{"formula": "bare Ge(100) p(2×2) surface with tilted dimers", "case": "N atom (in C2H6N; bonded to 2 C, and to Ge of the surface) of reacted Ta(NMe2)5 (split into C8H24N4Ta (on Ge) and C2H6N (on Ge)), coverage 0.78 × 10¹⁴ cm⁻²", "xc": "PBEsol ΔSCF on r2SCAN+rVV10 geometries", "remark": "not checked against measurements; other products may be lower", "N 1s core-level shift referenced to N with 2 C neighbours and one Ta neighbour in Ta(NMe2)5 vapour, averaged over 5 such atoms [eV]": -0.42}
{"formula": "orthorhombic BePd₃", "sg": "#63", "xc": "RPBE", "remark": "not checked against measurements", "G/A (ballistic) across (001) [×10¹⁵ S/m²]": 0.521, "G/A (ballistic) across (100) [×10¹⁵ S/m²]": 0.711, "G/A (ballistic) across (010) [×10¹⁵ S/m²]": 0.558, "G/A (ballistic) across (110) [×10¹⁵ S/m²]": 0.688, "G/A (ballistic) across (101) [×10¹⁵ S/m²]": 0.676, "G/A (ballistic) across (011) [×10¹⁵ S/m²]": 0.513}
{"formula": "H₂O₂-mediated Hf–O bond cleavage in Hf(OH)₃–OZr(OH)₃ in water, a cluster model of doped or mixed HfO₂, with the O–O bond of H₂O₂ retained", "case": "3 extra explicit H2O, [etchant] = 1 M, incoming ligand coordinates to the metal first", "xc": "PBE0-D3(BJ)/SMD//B3LYP-D4", "remark": "this method missed its lab check; the metal has fewer neighbors than in many solids, so may react far more easily than its film; the metal may hold too few waters; ωB97M-V's barriers on metals are below measured ones; forms with a further bridge, which can be much lower, were left out", "log10 of the reaction rate per bond in 1/s from the Eyring equation at 25 °C with 1 M etchant": 4.6}
{"formula": "monoclinic HfO₂", "case": "Os_Hf defect, charge -1, spin 1/2, about C1 symmetry, nucleus: Hf with 7 O at 2.03 to 2.26 Å, 3.33 Å from the atom with the most spin", "xc": "hybrid DFT (HSE06)", "remark": "hardly checked against measurements for such a metal; the isotropic part lacks core polarization", "¹⁷⁷Hf HFC principal value A_ii (lowest in magnitude) [MHz]": 12.4, "¹⁷⁷Hf principal hyperfine coupling constant (middle by magnitude) [MHz]": 12.6, "¹⁷⁷Hf A-tensor eigenvalue of largest magnitude [MHz]": 14.2}
{"formula": "amorphous indium gallium zinc oxide (In:Ga:Zn = 10:1:1 in atomic ratio) with interstitial hydrogen", "case": "model 7 (177 atoms/cell), Fermi level at E_C, reservoir ½H₂", "xc": "HISS", "remark": "a learned potential made the glass; not checked against measurements", "formation energy of the energetically most favourable site, charge +1 [eV]": -1.53}
{"formula": "monolayer HfSSe on monolayer GaSe, Se-Hf-S from the bottom, in AbbA BaC stacking", "case": "sites labeled bottom to top, uppercase for anions and lowercase for cations, strained to the same lattice parameter", "xc": "optB86b-vdW", "remark": "not checked against measurements", "calculated VBM–CBM gap [eV]": 0.77}
{"formula": "outward diffusion of F at the Si-terminated C49-TiSi2(021) surface", "case": "axes a < c < b, 1.2 F atoms/nm², from its most stable site up to 2.37 Å deep to that on the surface", "xc": "r2SCAN+rVV10 on rescaled rev-vdW-DF2 geometries", "remark": "not checked against measurements; the real surface would probably be partly covered by its own adatoms; a host atom moved far off its site; metastable, as a structure with a displaced host atom lies lower", "ZPE-uncorrected overall barrier [eV]": 0.32}
{"formula": "orthorhombic Si₂N₂O", "sg": "#36", "case": "B_Si–O_N complex, charge +1, spin 1/2, about C1 symmetry, nucleus: N with 3 Si at 1.70 to 1.75 Å, 2.72 Å from the atom with the most spin", "xc": "PBEsol on HSE06 geometries", "¹⁴N isotropic hyperfine coupling constant [MHz]": 4.04, "nitrogen-14 anisotropic hyperfine parameter (A∥ − a)/2 [MHz]": 3.03, "C_Q(¹⁴N) [MHz]": -1.64, "spin-up minus spin-down electron count in the atom's Voronoi cell [electrons]": 0.060}